Simulation summary

Task: estimate the r2SCAN+SOC result for neutral antisite In on the Se sublattice in Zr₄InC₂Se [P6̄m2] (periodic cell with 32 atoms).
Answer: average DOS within approximately ±0.4 eV of the Fermi level 0.279 states/eV per atom

Task: estimate the r2SCAN+D3(BJ) result for a neutral O-site vacancy (next to 1 Bi, 1 In and 1 Ir) in IrIn₂BiO₈ [Cmmm] (periodic cell with 24 atoms) (remark: not the ground state).
Answer: total magnetic moment per cell 4 Bohr magnetons and largest single-site spin moment (m_max) 0.932 Bohr magnetons

Task: estimate the r2SCAN meta-GGA result for SrCaAuN [Cmcm].
Answer: E_form -0.87 eV per atom

Task: estimate the DFT-LDA result for Nb₄VSn₂(101̄1) [R3̄m] (thickness t = 8.0 Å).
Answer: WF 3.73 eV

Task: estimate the DFT (PBEsol) result for Hf substituting for In in PtIn2 [Fm-3m] (1 in 16) (remark: doubtful).
Answer: ΔE_sub -0.53 eV

Q: What does r2SCAN meta-GGA give for Nb₅Ge₂Sb [Fmmm]?
A: The lattice parameter a is 9.637 angstrom, the unit-cell parameter b is 9.638 angstrom and the lattice parameter c is 12.13 angstrom.

Q: What does r2SCAN+rVV10 give for a neutral Cu-site vacancy in TlCuSe [P4/nmm] (vs. pure elements, 24 atoms/cell)?
A: The defect formation energy is 0.06 eV.

Task: estimate the optPBE-vdW result for CaMg₂Rh(0 1 0) [Pnma] (thickness t = 3.9 Å) (remark: doubtful: it includes the strain energy of another functional's geometry).
Answer: γ_surf 0.84 J m-2

Task: estimate the DFT-LDA result for Ge substituting for N in SiC₂N₄ [Pn3̄m] (1 out of 16).
Answer: calculated widest gap in the density of states around EF 1.262 eV and calculated gap between the highest occupied and lowest unoccupied levels 0.000 eV

Task: estimate the vdW-DF2 result for YSc₂InC [P4/mmm].
Answer: V/N 21.4 Å3/atom

Task: estimate the DFT (PBEsol) result for O substituting for N (next to 2 Fe) in Ac₂FeN₃ [Immm] (1 out of 18) (remark: doubtful).
Answer: total magnetic moment per cell 0.002 Bohr magnetons and largest single-site spin moment (m_max) 2.035 Bohr magnetons

Q: What does r2SCAN meta-GGA give for a (001) film of Fe4Al3 (about 10 Å thick ({100} on the underlying cubic axes), with Ga for the outermost Al)?
A: The WF is 4.05 eV.